With B2GP-PLYP-D3(BJ)//ωB97X-D3(BJ), we obtain for the gas-phase dissociation Ru(CO)3(tBu-dad) → Ru(CO)2(tBu-dad) + CO (tBu-dad: 1,4-di-tert-butyl-1,4-diazabutadiene) (remark: not checked against measurements; spin-contaminated; a ground state's spin is unsure) a bond cleavage energy at 0 K of 1.55 eV.

With B2GP-PLYP-D3(BJ)//ωB97X-D3(BJ), we obtain for the gas-phase dissociation RuI(CO) → RuI + CO (remark: not checked against measurements; a ground state's spin is unsure) a bond cleavage energy at 0 K of 1.95 eV.

With r2SCAN-D4//ωB97X-D3(BJ), we obtain for the gas-phase dissociation BMe3(OH2) → BMe2(OH2) + CH3 (remark: not checked against measurements) a bond cleavage energy at 0 K of 3.90 eV.

Calculations on the gas-phase dissociation Y(EtCp)2 → Y(EtCp) + EtCp with PBE0-D3(BJ)//ωB97X-D3(BJ) (remark: not checked against measurements; a ground state's spin is unsure) yield a bond cleavage energy at 0 K of 4.21 eV.

With r2SCAN-D4//ωB97X-D3(BJ), we obtain for the unimolecular gas-phase decomposition of RhH(PF₃) to RhH + PF₃ (remark: not checked against measurements) a bond cleavage energy at 0 K of 2.27 eV.

With r2SCAN-D4//ωB97X-D3(BJ), we obtain for the reaction COI₂(g) → CI₂(g) + O(g) (remark: not checked against measurements) a bond cleavage energy at 0 K of 7.45 eV.

With CCSD(T)//ωB97X-D3(BJ), we obtain for the gas-phase dissociation Sn(SiH3)2 → Sn(SiH3) + SiH3 (remark: not checked against measurements) a bond cleavage energy at 0 K of 2.19 eV.

Calculations on the gas-phase dissociation GaMe3 → GaMe2 + CH3 with PBE0-D3(BJ)//ωB97X-D3(BJ) (remark: not checked against measurements) yield a bond cleavage energy at 0 K of 3.13 eV.

With ωB97M-V//ωB97X-D3(BJ), we obtain for the reaction SiH₂I(g) → SiH₂(g) + I(g) (remark: not checked against measurements) a bond cleavage energy at 0 K of 2.09 eV.

Calculations on the gas-phase dissociation CH2NH2 → CH2=NH + H (parent molecule: aminomethyl radical) with PBE0-D3(BJ)//ωB97X-D3(BJ) (remark: not checked against measurements) yield a bond cleavage energy at 0 K of 1.74 eV.

With B2GP-PLYP-D3(BJ)//ωB97X-D3(BJ), we obtain for the gas-phase dissociation Ta(SiMe3)F4 → Ta(SiMe3)F3 + F (remark: not checked against measurements) a bond cleavage energy at 0 K of 6.15 eV.

With PBE0-D3(BJ)//ωB97X-D3(BJ), we obtain for the gas-phase dissociation SbO2Br → SbOBr + O (remark: not checked against measurements) a bond cleavage energy at 0 K of 2.14 eV.